SiO2 (amorphous, OH coverage 4.1 nm⁻²), reaction O-H* + SiMe4 → O-SiMe3* + CH4 (first ligand exchange), calculated in a cell of 1.45 square nanometers
functional: HSE06-D3(BJ)//r²SCAN+rVV10
remark: one patch of a glass that a learned potential made; the reference surface relaxed to a lower form
calculated gap between the highest occupied and lowest unoccupied levels of the unreacted thin slab (surface states included): 7.28 eV
E_HOMO (slab, vs. vacuum, before reaction): -8.87 eV
energy of the slab's lowest unoccupied state relative to the vacuum level before reaction: -1.59 eV
calculated energy gap of the reacted thin slab including surface states once any gaseous product has left: 6.89 eV
energy of the slab's highest occupied state with respect to vacuum after reaction and desorption of any gaseous byproduct: -8.25 eV
slab LUMO energy relative to vacuum after the reaction step (any gaseous product removed): -1.36 eV